DFT results

ordered Sn0.125Ge0.75Si0.125 (No. 82), +1% biaxial strain in the (001) plane | HSE06 | calculated electronic band gap: 0.59 eV